Calculated properties

* ordered Zr1.5Ti1.5Mo2Te1.5Se3.5S5 (P3, trigonal): r²SCAN net magnetic moment μ 0.0 μ_B/atom
* Ho2Ge2O7 (Fd-3m): r²SCAN (remark: 4f moments left out) net magnetic moment μ 0.0 μ_B/atom
* ordered Hf0.875Zr0.125O2 (I-4m2, tetragonal): r²SCAN net magnetic moment μ 0.0 μ_B/atom
* PtGe2O6 (P42/mnm): r²SCAN net magnetic moment μ 0.0 μ_B/atom
* ordered CuGa0.75Al0.25Te2 (P-4m2, tetragonal): r2SCAN+rVV10 net magnetic moment μ 0.0 μ_B/atom
* Os3Ir (Pmmn, orthorhombic): r²SCAN net magnetic moment μ 0.0 μ_B/atom
* WMnIr2 (Pmma, orthorhombic): r²SCAN net magnetic moment μ 0.0 μ_B/atom
* SrGeTe2 (R-3m, rhombohedral): r²SCAN net magnetic moment μ 0.0 μ_B/atom
* Cu3O4 (C2/m, monoclinic): r²SCAN (remark: the magnetic order is undecided) net magnetic moment μ 0.1 μ_B/atom
* TiWFe4Al2 (I4_1/amd, tetragonal): r²SCAN net magnetic moment μ 0.0 μ_B/atom
* CuNb7S16 (P2/c, monoclinic): r2SCAN+rVV10 net magnetic moment μ 0.0 μ_B/atom
* K2Os2O9 (P-1, triclinic): r²SCAN net magnetic moment μ 0.0 μ_B/atom
* Ba8Bi3AsSe2 (C2, monoclinic): HSEsol net magnetic moment μ 0.0 μ_B/atom
* V14Mo14O76Te (P1, triclinic): r2SCAN+rVV10 (remark: the magnetic order is undecided) net magnetic moment μ 0.1 μ_B/atom
* TiNbPt3 (I4mm, tetragonal): GGA-PBEsol net magnetic moment μ 0.0 μ_B/atom
* LaCoO3 (lanthanum cobaltite) (Pnma, orthorhombic): HSE net magnetic moment μ 0.0 μ_B/atom [measured: LaCoO3 (phase not stated): saturation moment per atom = 0.14 μB (epitaxial film under tensile strain)]
* Ni7Zn3 (Cmmm, orthorhombic): r²SCAN (remark: the magnetic order is undecided) net magnetic moment μ 0.3 μ_B/atom
* Pb2MnO4 (P42/mbc): r²SCAN net magnetic moment μ 0.0 μ_B/atom
* LiMg6InS8 (Fm-3m, cubic): r²SCAN net magnetic moment μ 0.0 μ_B/atom
* Tl13Sb5O2 (P-1, triclinic): r²SCAN net magnetic moment μ 0.0 μ_B/atom
* Sc3CO2 (P-3m1, trigonal): r²SCAN net magnetic moment μ 0.0 μ_B/atom
* Mg2IrB2 (P4/mbm, tetragonal): r²SCAN net magnetic moment μ 0.0 μ_B/atom
* ordered Na0.5Li0.5Zr2N3 (P3_112, trigonal): r²SCAN net magnetic moment μ 0.0 μ_B/atom
* Hf2TaN2 (P4/nmm): r²SCAN net magnetic moment μ 0.0 μ_B/atom